First-principles data

We ran HSEsol on TiRh7 intermetallic (Fm-3m) (+3% biaxial strain parallel to (001), zero out-of-plane strain) and found that its calculated band-gap energy is 0.0 eV.

When TiZrTaSe6 (titanium zirconium tantalum selenide) (P3m1) (-0.75% (0001) biaxial strain) is calculated with r2SCAN+rVV10, the mean density of states in a window of roughly ±0.2 eV centred on E_F is 0.361 states/eV per atom, the E_strain is 1.172 meV/atom and the avg. in-plane stress (+ = tension) is -1.077 GPa.

We ran MACE-MPA-0 (machine-learned potential) on rhombohedral BiFeO3 (-2% (0001) biaxial strain) (remark: without LO-TO splitting) and found that its highest Γ-point phonon frequency is 515 cm^-1. When unstrained BiFeO3 (R3c) is measured, the highest zone-centre phonon is 598.84 cm⁻¹ (E mode, highest Raman-active mode).

When CuGaSeTe (I212121) (+2.4% biaxial strain in the (100) plane) is calculated with DFT-r2SCAN, the min. optical phonon freq. at Γ (imag. as negative) is 61.71 cm^-1.